DFT results

With r2SCAN meta-GGA, we obtain for Y3RhPt2In2Ge (Amm2, #38) a principal component of the electric field gradient at the rhodium site of -5.79 ×10²¹ V/m², a rhodium electric field gradient (EFG) asymmetry parameter of 0.94, a principal component of the electric field gradient at the indium site of 5.27 ×10²¹ V/m², an indium electric field gradient (EFG) asymmetry parameter of 0.62, an In quadrupolar coupling magnitude of 98.4 MHz and a highest NQR transition frequency for In of 15.9 MHz.
Calculations on La8RhAg2 (C2/m, #12) with r2SCAN meta-GGA yield a principal component of the electric field gradient at the rhodium site of 5.06 ×10²¹ V/m², a rhodium electric field gradient (EFG) asymmetry parameter of 0.02, a principal component of the electric field gradient at the silver site of 7.81 ×10²¹ V/m² and a silver electric field gradient (EFG) asymmetry parameter of 0.49.
Calculations on CsTa2S4 (Pnnm, #58) with r2SCAN+rVV10 yield a principal component of the electric field gradient at the cesium site of -16.2 ×10²¹ V/m², a cesium electric field gradient (EFG) asymmetry parameter of 0.36, a Cs quadrupolar coupling magnitude of 1.34 MHz, a highest NQR transition frequency for Cs of 0.284 MHz, a principal component of the electric field gradient at the tantalum site of -9.21 ×10²¹ V/m² and a tantalum electric field gradient (EFG) asymmetry parameter of 0.44.
With r2SCAN meta-GGA, we obtain for SrAu2SnGe (P4/nmm, #129) a principal component of the electric field gradient at the strontium site of 1.74 ×10²¹ V/m², a strontium electric field gradient (EFG) asymmetry parameter of 0.00, a Sr quadrupolar coupling magnitude of 12.8 MHz, a highest NQR transition frequency for Sr of 2.13 MHz, a principal component of the electric field gradient at the tin site of -11.3 ×10²¹ V/m² and a tin electric field gradient (EFG) asymmetry parameter of 0.00.
With r2SCAN+U, we obtain for RaY2NiO5 (Immm, #71) a principal component of the electric field gradient at the radium site of -29.9 ×10²¹ V/m², a radium electric field gradient (EFG) asymmetry parameter of 0.68, a principal component of the electric field gradient at the yttrium site of -5.59 ×10²¹ V/m², an yttrium electric field gradient (EFG) asymmetry parameter of 0.62, a principal component of the electric field gradient at the nickel site of -12.8 ×10²¹ V/m² and a nickel electric field gradient (EFG) asymmetry parameter of 0.04.
With r2SCAN meta-GGA, we obtain for Rb4IO6 (R-3c, #167) a principal component of the electric field gradient at the iodine site of -0.80 ×10²¹ V/m², an iodine electric field gradient (EFG) asymmetry parameter of 0.00, an I quadrupolar coupling magnitude of 13.3 MHz, a highest NQR transition frequency for I of 3.99 MHz, a principal component of the electric field gradient at the oxygen site of 12.2 ×10²¹ V/m² and an oxygen electric field gradient (EFG) asymmetry parameter of 0.71.
Calculations on TiV2Se6 (C2/m) with r2SCAN+rVV10 yield a principal component of the electric field gradient at the titanium site of -3.06 ×10²¹ V/m², a titanium electric field gradient (EFG) asymmetry parameter of 0.57, a Ti quadrupolar coupling magnitude of 18.3 MHz, a highest NQR transition frequency for Ti of 3.78 MHz, a principal component of the electric field gradient at the vanadium site of -3.64 ×10²¹ V/m² and a vanadium electric field gradient (EFG) asymmetry parameter of 0.27.
Calculations on NaCdGe (Imm2) with r2SCAN meta-GGA yield a principal component of the electric field gradient at the cadmium site of 18.5 ×10²¹ V/m², a cadmium electric field gradient (EFG) asymmetry parameter of 0.03, a principal component of the electric field gradient at the germanium site of 6.38 ×10²¹ V/m², a germanium electric field gradient (EFG) asymmetry parameter of 0.06, a Ge quadrupolar coupling magnitude of 30.2 MHz and a highest NQR transition frequency for Ge of 5.04 MHz.
Calculations on Cs2SnBr2Cl2 (I4/mmm, #139) with r2SCAN+rVV10 yield a principal component of the electric field gradient at the cesium site of -1.20 ×10²¹ V/m², a cesium electric field gradient (EFG) asymmetry parameter of 0.00, a Cs quadrupolar coupling magnitude of 0.100 MHz, a highest NQR transition frequency for Cs of 0.021 MHz, a principal component of the electric field gradient at the tin site of -1.72 ×10²¹ V/m² and a tin electric field gradient (EFG) asymmetry parameter of 0.00.
Calculations on Mg3TiPt12 (P4/mmm, #123) with r2SCAN meta-GGA yield a principal component of the electric field gradient at the titanium site of -0.44 ×10²¹ V/m², a titanium electric field gradient (EFG) asymmetry parameter of 0.00, a Ti quadrupolar coupling magnitude of 2.61 MHz and a highest NQR transition frequency for Ti of 0.559 MHz.
With r2SCAN meta-GGA, we obtain for La3Ag2Zn (P4/mmm, #123) a principal component of the electric field gradient at the silver site of -0.36 ×10²¹ V/m², a silver electric field gradient (EFG) asymmetry parameter of 0.00, a principal component of the electric field gradient at the zinc site of 1.01 ×10²¹ V/m², a zinc electric field gradient (EFG) asymmetry parameter of 0.00, a Zn quadrupolar coupling magnitude of 2.99 MHz and a highest NQR transition frequency for Zn of 0.897 MHz.
Calculations on Ba2ZnS3 (Pnma, #62) with r2SCAN+rVV10 yield a principal component of the electric field gradient at the zinc site of -3.44 ×10²¹ V/m², a zinc electric field gradient (EFG) asymmetry parameter of 0.16, a Zn quadrupolar coupling magnitude of 10.1 MHz and a highest NQR transition frequency for Zn of 3.03 MHz.
With r2SCAN meta-GGA, we obtain for SrAu4Ga (Cmcm, #63) a principal component of the electric field gradient at the strontium site of -2.73 ×10²¹ V/m², a strontium electric field gradient (EFG) asymmetry parameter of 0.67, a Sr quadrupolar coupling magnitude of 20.1 MHz, a highest NQR transition frequency for Sr of 3.23 MHz, a principal component of the electric field gradient at the gallium site of 5.87 ×10²¹ V/m² and a gallium electric field gradient (EFG) asymmetry parameter of 0.61.
With r2SCAN+rVV10, we obtain for HfSnBr6 (P-31c, #163) a principal component of the electric field gradient at the hafnium site of -0.129 ×10²¹ V/m², a hafnium electric field gradient (EFG) asymmetry parameter of 0.00, a Hf quadrupolar coupling magnitude of 10.5 MHz, a highest NQR transition frequency for Hf of 2.26 MHz, a principal component of the electric field gradient at the tin site of 1.27 ×10²¹ V/m² and a tin electric field gradient (EFG) asymmetry parameter of 0.00.
Calculations on SrCaBi (P4/nmm) with r2SCAN+rVV10 yield a principal component of the electric field gradient at the strontium site of -1.56 ×10²¹ V/m², a strontium electric field gradient (EFG) asymmetry parameter of 0.00, a Sr quadrupolar coupling magnitude of 11.5 MHz, a highest NQR transition frequency for Sr of 1.91 MHz, a principal component of the electric field gradient at the calcium site of -1.12 ×10²¹ V/m² and a calcium electric field gradient (EFG) asymmetry parameter of 0.00.
Calculations on Cs2K2OCl2 (I4/mmm, #139) with r2SCAN+rVV10 yield a principal component of the electric field gradient at the cesium site of -13.6 ×10²¹ V/m², a cesium electric field gradient (EFG) asymmetry parameter of 0.00, a Cs quadrupolar coupling magnitude of 1.12 MHz, a highest NQR transition frequency for Cs of 0.241 MHz, a principal component of the electric field gradient at the potassium site of -9.03 ×10²¹ V/m² and a potassium electric field gradient (EFG) asymmetry parameter of 0.21.
Calculations on CaScGa2Al2 (P-3m1, #164) with r2SCAN meta-GGA yield a principal component of the electric field gradient at the calcium site of -0.41 ×10²¹ V/m², a calcium electric field gradient (EFG) asymmetry parameter of 0.00, a Ca quadrupolar coupling magnitude of 0.401 MHz, a highest NQR transition frequency for Ca of 0.086 MHz, a principal component of the electric field gradient at the scandium site of -0.46 ×10²¹ V/m² and a scandium electric field gradient (EFG) asymmetry parameter of 0.00.
Calculations on Sc2Ni6Al (P-3m1) with r2SCAN meta-GGA yield a principal component of the electric field gradient at the scandium site of 1.10 ×10²¹ V/m², a scandium electric field gradient (EFG) asymmetry parameter of 0.00, a Sc quadrupolar coupling magnitude of 5.83 MHz, a highest NQR transition frequency for Sc of 1.25 MHz, a principal component of the electric field gradient at the nickel site of -2.73 ×10²¹ V/m² and a nickel electric field gradient (EFG) asymmetry parameter of 0.04.
With r2SCAN+rVV10, we obtain for C6H11NO2 (P2_1/c, #14) a principal component of the electric field gradient at the nitrogen site of -6.56 ×10²¹ V/m², a nitrogen electric field gradient (EFG) asymmetry parameter of 0.26, a N quadrupolar coupling magnitude of 3.24 MHz and a highest NQR transition frequency for N of 2.64 MHz.
With r2SCAN meta-GGA, we obtain for Y2Ni3RhP4 (P-4m2, #115) a principal component of the electric field gradient at the yttrium site of 0.80 ×10²¹ V/m², an yttrium electric field gradient (EFG) asymmetry parameter of 0.98, a principal component of the electric field gradient at the rhodium site of -3.42 ×10²¹ V/m² and a rhodium electric field gradient (EFG) asymmetry parameter of 0.00.
Calculations on Rh5GeSi2 (Pbam, #55) with r2SCAN meta-GGA yield a principal component of the electric field gradient at the germanium site of 7.93 ×10²¹ V/m², a germanium electric field gradient (EFG) asymmetry parameter of 0.31, a Ge quadrupolar coupling magnitude of 37.6 MHz, a highest NQR transition frequency for Ge of 6.22 MHz, a principal component of the electric field gradient at the silicon site of 4.37 ×10²¹ V/m² and a silicon electric field gradient (EFG) asymmetry parameter of 0.19.
With r2SCAN meta-GGA, we obtain for Li3CuTe2 (Ibam, #72) a principal component of the electric field gradient at the copper site of -0.25 ×10²¹ V/m², a copper electric field gradient (EFG) asymmetry parameter of 0.49, a Cu quadrupolar coupling magnitude of 1.32 MHz, a highest NQR transition frequency for Cu of 0.685 MHz, a principal component of the electric field gradient at the tellurium site of 15.0 ×10²¹ V/m² and a tellurium electric field gradient (EFG) asymmetry parameter of 0.49.
Calculations on Sr6Cr9O2S22 (R-3, #148) with r2SCAN meta-GGA yield a principal component of the electric field gradient at the strontium site of 3.26 ×10²¹ V/m², a strontium electric field gradient (EFG) asymmetry parameter of 0.34, a Sr quadrupolar coupling magnitude of 24.0 MHz, a highest NQR transition frequency for Sr of 3.97 MHz, a principal component of the electric field gradient at the oxygen site of 2.09 ×10²¹ V/m² and an oxygen electric field gradient (EFG) asymmetry parameter of 0.00.
Calculations on Bi4SbS7 (Cm) with r2SCAN+rVV10 yield a principal component of the electric field gradient at the antimony site of 8.65 ×10²¹ V/m², an antimony electric field gradient (EFG) asymmetry parameter of 0.49, a Sb quadrupolar coupling magnitude of 114 MHz and a highest NQR transition frequency for Sb of 32.7 MHz.
With r2SCAN meta-GGA, we obtain for Zn2GeF6 (P-31m, #162) a principal component of the electric field gradient at the zinc site of 1.31 ×10²¹ V/m², a zinc electric field gradient (EFG) asymmetry parameter of 0.00, a Zn quadrupolar coupling magnitude of 3.86 MHz, a highest NQR transition frequency for Zn of 1.16 MHz, a principal component of the electric field gradient at the germanium site of -0.23 ×10²¹ V/m² and a germanium electric field gradient (EFG) asymmetry parameter of 0.00.
With r2SCAN+rVV10, we obtain for Ba2GaGeP (P2_1/m, #11) a principal component of the electric field gradient at the gallium site of 12.4 ×10²¹ V/m², a gallium electric field gradient (EFG) asymmetry parameter of 0.36, a Ga quadrupolar coupling magnitude of 51.4 MHz, a highest NQR transition frequency for Ga of 26.2 MHz, a principal component of the electric field gradient at the germanium site of 3.85 ×10²¹ V/m² and a germanium electric field gradient (EFG) asymmetry parameter of 0.88.
Calculations on LaNi5In (P6_3/mmc, #194) with r2SCAN meta-GGA yield a principal component of the electric field gradient at the indium site of -2.75 ×10²¹ V/m², an indium electric field gradient (EFG) asymmetry parameter of 0.00, an In quadrupolar coupling magnitude of 51.4 MHz and a highest NQR transition frequency for In of 8.57 MHz.
With r2SCAN meta-GGA, we obtain for ScFe4Ru (F-43m, #216) a principal component of the electric field gradient at the scandium site of 0.00 ×10²¹ V/m², a principal component of the electric field gradient at the iron site of -5.93 ×10²¹ V/m², an iron electric field gradient (EFG) asymmetry parameter of 0.00 and a principal component of the electric field gradient at the ruthenium site of 0.00 ×10²¹ V/m².
With r2SCAN+rVV10, we obtain for NaUO3Cl (P21/m) a principal component of the electric field gradient at the sodium site of -0.49 ×10²¹ V/m², a sodium electric field gradient (EFG) asymmetry parameter of 0.56, a Na quadrupolar coupling magnitude of 1.24 MHz, a highest NQR transition frequency for Na of 0.653 MHz, a principal component of the electric field gradient at the uranium site of 65.9 ×10²¹ V/m² and a uranium electric field gradient (EFG) asymmetry parameter of 0.80.
With r2SCAN meta-GGA, we obtain for Sc12MgIn3 (P4/mmm, #123) a principal component of the electric field gradient at the magnesium site of -0.47 ×10²¹ V/m², a magnesium electric field gradient (EFG) asymmetry parameter of 0.00, a Mg quadrupolar coupling magnitude of 2.25 MHz and a highest NQR transition frequency for Mg of 0.676 MHz.
Calculations on FeRh2 (I41/amd) with r2SCAN meta-GGA yield a principal component of the electric field gradient at the iron site of 0.34 ×10²¹ V/m² and an iron electric field gradient (EFG) asymmetry parameter of 0.53.
Calculations on Pt2RhSn (P4/mmm, #123) with r2SCAN meta-GGA yield a principal component of the electric field gradient at the rhodium site of -4.72 ×10²¹ V/m², a rhodium electric field gradient (EFG) asymmetry parameter of 0.00, a principal component of the electric field gradient at the tin site of 3.85 ×10²¹ V/m² and a tin electric field gradient (EFG) asymmetry parameter of 0.00.